Compound & Symmetry & Functional & Electric field gradient V_zz at La [×10²¹ V/m²] & Asymmetry parameter of the electric field gradient at La & Modulus of the lanthanum nuclear quadrupole coupling e²Qq/h [MHz] & Highest-frequency La NQR line [MHz] & Electric field gradient V_zz at Sc [×10²¹ V/m²] & Asymmetry parameter of the electric field gradient at Sc \\
\hline
LaScCu₂Ge₂ & P3̄m1 & r2SCAN meta-GGA & -3.83 & 0.00 & 19.1 & 4.09 & 0.17 & 0.00 \\